Computed values

amorphous InGaZnO<sub>4</sub> with a low mass density of 4.75 g cm⁻³, O atom (neighbours In at 2.10 Å (which has 5 O), In at 2.11 Å (5 O), In at 2.14 Å (4 O); 2.19 Å from the defect) at an O vacancy holding one H (charge -1; as H on metal; the missing O was bonded to 3 In; nearest metals In at 2.0 Å, In at 2.2 Å, In at 2.3 Å, Ga at 3.2 Å and Zn at 3.6 Å) by HSE06 on r2SCAN geometries (remark: such values missed their lab check; a learned potential made the glass; it may ionize in a larger cell; metals trap two of the electrons, and in HSE06 such forms are almost never as stable as charge +1) => C_Q (e²qQ/h) of ¹⁷O 3.88 MHz, EFG asymmetry parameter η 0.44
α-quartz SiO2(0001) with 9.7 geminal silanols per nm², after adsorbing 0.7 HCl per nm², removal of one surface atom as H2O(g), 1.44 nm² cell by HSE06//r2SCAN+rVV10 (remark: not checked against measurements; an upper bound) => lowest-energy removal cost among the sites examined, any ligands taken off the surface 0.74 eV